Q: What does r2SCAN give for amorphous Y2O3 on In2AsP (remark: a learned potential made the glass; this method failed its lab check)?
A: The insulator density is 4.997 g/cm³ and the insulator's optical permittivity is 3.810.

Q: What does r2SCAN give for TaSi2 on AlP(001)?
A: The interface energy is 1.68 J/m².

Q: What does r2SCAN+rVV10 give for bilayer ZrTiSe₄?
A: The normal stiffness is 63.8 GPa/nm, the shear stiffness is 19.6 GPa/nm and the gap between the layers' outermost nuclei is 2.996 Å.

Task: estimate the r2SCAN+rVV10 result for the tetragonal BaSe₃(100)/triclinic In₄Sn₃O₁₂(001) interface.
Answer: work of separation 0.93 J/m², shortest distance across 1.82 Å and interface dipole 0.02 eV

Task: estimate the r2SCAN+rVV10 result for the fcc Ag(100)/zinc-blende ZnTe(100) interface.
Answer: shortest distance across 2.60 Å and interface dipole -0.08 eV

Task: estimate the r2SCAN result for Pd dissolved in Al at 650 K.
Answer: free energy of segregation to grain boundaries -0.352 eV, segregation energy at the deepest site -0.528 eV and volume added per dissolved atom -3.659 Å³

Task: estimate the r2SCAN result for the heterojunction formed by Si₀.₇₅Ge₀.₂₅ on (110)-oriented Si (remark: the alloy is an ordered stand-in).
Answer: valence band offset (Si0.75Ge0.25 less Si) 0.18 eV and conduction band offset (Si0.75Ge0.25 less Si) -0.09 eV

Q: What does r2SCAN give for amorphous Si0.9Ti0.1O1.71N0.19 on 4H-SiC (remark: a learned potential made the glass)?
A: The insulator density is 2.327 g/cm³ and the insulator's optical permittivity is 2.421.

Q: What does r2SCAN with HSE06 band edges give for V₃Pt deposited on GaAs(001) (remark: this method failed its lab check)?
A: The electron barrier is 0.65 eV and the hole barrier is 0.57 eV.

Task: estimate the r2SCAN result for substitutional In on the Si site at the C54-TiSi₂(010)/Si(001) interface (0.67 × 10¹⁴ atoms per square centimeter) (remark: the contact is strongly strained; the reference site may not be converged; an idealized interface; this method failed its lab check).
Answer: segregation energy (from the interior of Si) -1.56 eV and segregation energy (from the interior of C54-TiSi2) -1.41 eV

Q: What does r2SCAN give for Tl incorporated on Ge or Si sites at the boundary between the Si₀.₅Ge₀.₅ layer and the underlying Si(110) (1.19 × 10¹⁴ atoms per square centimeter) (remark: the alloy is an ordered stand-in)?
A: The segregation energy (from the interior of Si) is -0.17 eV, the segregation energy (from the interior of Si0.5Ge0.5) is 0.02 eV and the partition energy (inside Si0.5Ge0.5 less inside Si) is -0.20 eV.

Task: estimate the r2SCAN result for HfGa₃ deposited on GaN(0001̄).
Answer: interface energy 0.48 J/m²

Task: estimate the r2SCAN+rVV10 with dielectric-dependent hybrid r2SCAN band edges result for chalcopyrite AgInTe₂(001)/tetragonal InGaSb₂(001) [zincblende (100)], coincidence cell 4 (remark: not checked against measurements).
Answer: valence offset (film less substrate) -0.34 eV and conduction offset (film less substrate) 0.53 eV

Task: estimate the r2SCAN with HSE06 band edges result for TaNi₃ deposited on 4H-SiC(0001) (remark: this method failed its lab check).
Answer: electron barrier 1.49 eV and hole barrier 1.65 eV

Task: estimate the r2SCAN result for Y₃Au₂ deposited on GaSb(001).
Answer: interface energy -0.96 J/m²

Task: estimate the r2SCAN with HSE06 band edges result for GdB₂ deposited on AlSb(001) (remark: this method failed its lab check; 4f levels left out).
Answer: electron barrier 0.77 eV and hole barrier 0.80 eV